Formula & Space group & Theory & Result \\
\hline
NiPd4Al5 & P4/mmm & r2SCAN & Bader partial charge averaged over Ni sites -1.71 e; Bader partial charge averaged over Pd sites -1.82 e; Bader partial charge averaged over Al sites 1.80 e \\
Rb2Ag2CaBr6 & C2/m & r2SCAN+rVV10 shifted to the HSE06 gap & long-wavelength index of refraction 1.79; high-frequency dielectric constant 3.20; refractive index n (λ = 589 nm) 1.83; optical anisotropy Δn in the long-wavelength limit 0.071; birefringence value (Δn) at λ = 589 nm 0.078; Abbe number Vd 27 \\
BaCaMg2Rh & P4/mmm & r2SCAN & bulk modulus B0 36 GPa \\
Ge3(PO4)F3 & P1 & r2SCAN & effective mass of electrons at an angle of 28° to the crystallographic c axis 0.84 m_e; electron effective mass at 32° from the normal to the ac plane 1.6 m_e; electron effective mass at 25° from the a axis 5.7 m_e \\
RhCu2Al7 & P4/mnc & r2SCAN & bare plasma frequency ωpl 3.44 eV; Fermi-surface rms average of vF 5.61 ×10⁵ m/s; ρ0λ product 25.1 ×10⁻¹⁶ Ω m²; lowest free-carrier plasma energy 2.74 eV; largest intraband plasma frequency 3.74 eV; ρλ along the most favorable axis 21.8 ×10⁻¹⁶ Ω m² \\
AgPd2S3 & P-3m1 & r2SCAN & energy spacing of the two uppermost valence bands 0.36 eV \\
MgMn2Ge4O12 & C2 & r2SCAN+U & stiffness coefficient c11 191 GPa; stiffness coefficient c12 81.1 GPa; stiffness coefficient c13 89.8 GPa; stiffness coefficient c22 171 GPa; stiffness coefficient c23 70.8 GPa; stiffness coefficient c33 196 GPa \\
MnRh3Zn4 & P4/mmm & r2SCAN & product of resistivity and electron mean free path along the least favourable axis 26.2 ×10⁻¹⁶ Ω m²; transport spin polarisation 26 % \\
Ca6FeN5 & P63/mcm & r2SCAN & largest local spin moment inside an integration sphere 2.16 μ_B \\
Ti3Mn2Al3 & Immm & r2SCAN & Bader partial charge averaged over Ti sites 0.86 e; Bader partial charge averaged over Mn sites -0.57 e; Bader partial charge averaged over Al sites -0.48 e \\
PdGeSe4 & P2/m & r2SCAN+rVV10 & atomic volume 22.6 Å3/atom \\
V2CrIr9 & P4/mmm & r2SCAN & principal EFG component Vzz at the V site 0.00 ×10²¹ V/m²; principal EFG component Vzz at the Cr site 1.06 ×10²¹ V/m²; asymmetry parameter of the electric field gradient at Cr 0.00; magnitude of the Cr quadrupole coupling constant 3.84 MHz; highest pure quadrupole resonance frequency of chromium 1.92 MHz \\